Calculated properties

We ran HISS on self-trapped holes (a peroxide at charge +2) in amorphous In2O3 (mean over sites at the top of the valence band, Fermi level at the conduction band minimum, against the perfect film) (remark: a learned potential made the glass; not checked against measurements, and a related check on crystals missed) and found that its formation energy of the defect in the +2 charge state is 3.06 eV.
We ran HSE06 on O interstitial in amorphous In-Zn-O (In:Zn = 5:1) (at a site where it rests at charge 0 as a peroxide ion, with O bonded to In at 2.16 Å, In at 2.24 Å, and O bonded to In at 2.16 Å, In at 2.28 Å) (remark: a learned potential made the glass; not checked against measurements, and a related check on crystals missed; the RPA puts such levels lower in energy; one site in one model; includes a lasting rearrangement of the glass) and found that its (0/2-) level's depth below the conduction band minimum is 0.34 eV.